Computed values

We ran r2SCAN meta-GGA on tetragonal Ga2Cu5Ni (space group P4/mmm) and found that its colour CIELAB (L*) is 84, its colour CIELAB (a*) is 6, its colour CIELAB (b*) is 8 and its colour CIELAB (C*) is 9.
When IrP4 (space group P21/c) is calculated with r2SCAN meta-GGA, the colour CIELAB (L*) is 64, the colour CIELAB (a*) is 3, the colour CIELAB (b*) is -6 and the colour CIELAB (C*) is 7.